DFT results

ordered Sn0.25Si0.25Ge0.5 [#160], -1.5% biaxial strain in the (0001) plane by DFT (PBEsol) => cell length a 4.053 angstrom, lattice constant c 20.39 angstrom, D_calc 5.015 g/cm3, nearest-neighbor distance averaged over all atoms 2.444 angstrom, smallest first-neighbour distance of tin 2.557 angstrom, maximum distance from Sn to its first-shell neighbors 2.642 angstrom
LiIBr2 [#194], -2% uniaxial strain along [1-100] by DFT (r2SCAN) => cell length a 4.169 angstrom, lattice constant c 16.34 angstrom, D_calc 3.910 g/cm3, nearest-neighbor distance averaged over all atoms 2.732 angstrom, smallest first-neighbour distance of bromine 2.725 angstrom, maximum distance from Br to its first-shell neighbors 2.794 angstrom